Calculated properties

Formula	Functional	Shortest nearest-neighbour distance across the interface [Å]	Interface dipole potential step ΔV [eV]
Fm-3m Ir(100) on Pmc21 ScAlN2(110) [wurtzite (10-10)]	r2SCAN+rVV10	2.03	2.43
hexagonal MnSb (10-10) on a cubic RbF (100) substrate	r2SCAN+rVV10	2.99	0.90
bcc Nb (100) on an orthorhombic GeSe (100) substrate	r2SCAN+rVV10	2.48	-0.04
tetragonal ZrS (001) on an orthorhombic InPO$_{4}$ (011) substrate	r2SCAN+rVV10	2.13	-1.91